Relaxed structures from a DFT study of perovskite BaTiO3 with 1 Sc for Ti and 1 Nb for Ti in 8 formula units; lowest arrangement found, stress-free

They can include metastable forms, forms that only their symmetry keeps from distorting, and reference structures, such as a clean host or a free molecule. Many lattices were held, and may come from another functional. Learned potentials proposed many of the starting structures, and made any amorphous part.

A crystal, started in the perovskite structure (8 Ba, 1 Nb, 24 O, 1 Sc and 6 Ti atoms), loosely relaxed in PBEsol with the lattice free:
40
Lattice="8.026 -0.0003 0.0052 -0.0004 8.0776 0.0073 0.0052 0.0073 8.0157" pbc="T T T"
O 2.027 1.997 0.022
Ba 4.006 4.058 0.007
Ba 7.989 4.075 0.009
O 6.042 2.053 0.062
O 2.033 6.021 0.102
O 6.034 6.081 0.072
Ti 5.934 1.944 1.924
Ti 5.954 5.977 1.948
O 6.044 0.066 2.028
O 0.06 2.019 2.025
O 4.074 2.019 2.027
Ti 1.916 2.098 1.966
O 2.026 3.943 2.01
O 6.045 4.092 2.031
O 0.028 6.071 2.021
O 4.083 6.067 2.024
Ti 1.925 6.173 2.004
O 2.024 8.049 2.015
O 2.034 6.024 3.929
O 2.03 2 4.02
Ba 4.007 4.061 3.963
Ba 8.001 4.074 3.972
O 6.036 6.083 4.041
Ba 4.018 8.03 3.977
Ba 7.982 8.044 3.99
O 6.044 2.059 4.067
Ti 5.978 1.951 5.927
Ti 6.018 5.954 5.941
O 2.026 0.07 6.027
O 6.028 0.114 6.031
O 0.018 2.048 6.031
Nb 1.979 2.021 5.985
O 4.039 2.048 6.033
O 2.027 3.975 6.028
O 6.029 4.085 6.034
Sc 2.007 6.06 6.014
O 4.114 6.101 6.042
O 7.947 6.101 6.045
Ba 4.02 8.037 8.019
Ba 7.978 8.051 8.021

A crystal, started in the perovskite structure (Ba8NbScTi6O24), relaxed in PBEsol with the lattice free:
{"group": "Cm", "cell": {"a": 11.335, "b": 11.323, "c": 8.104, "beta": 90.19}, "sites": [["Ba", "2a", 0.0004, 0, 0.0102], ["Ba", "2a", 0.4956, 0, 0.0104], ["Ba", "2a", 0.4961, 0, 0.5018], ["Ba", "2a", 0.4999, 0.5, 0.5015], ["Ba", "4b", 0.2475, 0.2472, 0.0102], ["Ba", "4b", 0.2476, 0.2477, 0.5015], ["Nb", "2a", 0.2472, 0.5, 0.7518], ["O", "2a", 0.2514, 0.5, 0.5086], ["O", "2a", 0.2515, 0.5, 0.9915], ["O", "2a", 0.2524, 0, 0.9921], ["O", "2a", 0.2526, 0, 0.4945], ["O", "4b", 0.0012, 0.2494, 0.4966], ["O", "4b", 0.0013, 0.2493, 0.9887], ["O", "4b", 0.1213, 0.3683, 0.2471], ["O", "4b", 0.1269, 0.3743, 0.7487], ["O", "4b", 0.1297, 0.1229, 0.7474], ["O", "4b", 0.1298, 0.1219, 0.2494], ["O", "4b", 0.3772, 0.1255, 0.2495], ["O", "4b", 0.3775, 0.375, 0.7487], ["O", "4b", 0.3798, 0.1272, 0.7475], ["O", "4b", 0.3825, 0.3705, 0.2468], ["Sc", "2a", 0.2498, 0.5, 0.2516], ["Ti", "2a", 0.2399, 0, 0.7623], ["Ti", "2a", 0.2427, 0, 0.2643], ["Ti", "4b", 0.4927, 0.2468, 0.7633], ["Ti", "4b", 0.4953, 0.2457, 0.267]]}

A crystal, started in the perovskite structure (Ba8NbScTi6O24), relaxed in r2SCAN+rVV10 with the lattice free:
{"group": "Cm", "cell": {"a": 11.377, "b": 11.363, "c": 8.133, "beta": 90.2}, "sites": [["Ba", "2a", 0.0004, 0, 0.0097], ["Ba", "2a", 0.4958, 0, 0.0098], ["Ba", "2a", 0.4963, 0, 0.5016], ["Ba", "2a", 0.4999, 0.5, 0.5013], ["Ba", "4b", 0.2476, 0.2472, 0.0097], ["Ba", "4b", 0.2477, 0.2478, 0.5013], ["Nb", "2a", 0.2468, 0.5, 0.7518], ["O", "2a", 0.2513, 0.5, 0.5092], ["O", "2a", 0.2515, 0.5, 0.9911], ["O", "2a", 0.2524, 0, 0.9913], ["O", "2a", 0.2525, 0, 0.4941], ["O", "4b", 0.0011, 0.2494, 0.4962], ["O", "4b", 0.0012, 0.2493, 0.9878], ["O", "4b", 0.1211, 0.3683, 0.2476], ["O", "4b", 0.1271, 0.3746, 0.749], ["O", "4b", 0.1299, 0.1225, 0.7476], ["O", "4b", 0.1301, 0.1215, 0.2496], ["O", "4b", 0.3775, 0.1258, 0.2498], ["O", "4b", 0.3775, 0.3748, 0.749], ["O", "4b", 0.38, 0.1276, 0.7477], ["O", "4b", 0.3826, 0.3703, 0.2474], ["Sc", "2a", 0.2498, 0.5, 0.2516], ["Ti", "2a", 0.2395, 0, 0.7624], ["Ti", "2a", 0.2423, 0, 0.2647], ["Ti", "4b", 0.4923, 0.2469, 0.7634], ["Ti", "4b", 0.495, 0.2454, 0.2673]]}

A crystal, started in the perovskite structure (Ba8NbScTi6O24), relaxed in LDA with the lattice free:
{"group": "Cm", "cell": {"a": 11.229, "b": 11.223, "c": 8.01, "beta": 90.11}, "sites": [["Ba", "2a", 0.0008, 0, 0.5007], ["Ba", "2a", 0.001, 0, 0.0094], ["Ba", "2a", 0.496, 0, 0.0096], ["Ba", "2a", 0.4964, 0, 0.501], ["Ba", "4b", 0.2481, 0.2472, 0.0094], ["Ba", "4b", 0.2482, 0.2475, 0.5008], ["Nb", "2a", 0.2486, 0.5, 0.7517], ["O", "2a", 0.2507, 0.5, 0.5079], ["O", "2a", 0.2508, 0.5, 0.9925], ["O", "2a", 0.252, 0, 0.9941], ["O", "2a", 0.2521, 0, 0.496], ["O", "4b", 0.0009, 0.2493, 0.4981], ["O", "4b", 0.001, 0.2493, 0.9908], ["O", "4b", 0.121, 0.3686, 0.2473], ["O", "4b", 0.126, 0.3738, 0.7491], ["O", "4b", 0.1287, 0.1225, 0.2497], ["O", "4b", 0.1288, 0.1233, 0.748], ["O", "4b", 0.3763, 0.1251, 0.2497], ["O", "4b", 0.3772, 0.375, 0.749], ["O", "4b", 0.3788, 0.1267, 0.7481], ["O", "4b", 0.3819, 0.3705, 0.2471], ["Sc", "2a", 0.2498, 0.5, 0.2515], ["Ti", "2a", 0.2415, 0, 0.7606], ["Ti", "2a", 0.2446, 0, 0.2621], ["Ti", "4b", 0.4946, 0.2466, 0.7619], ["Ti", "4b", 0.4965, 0.2468, 0.2649]]}
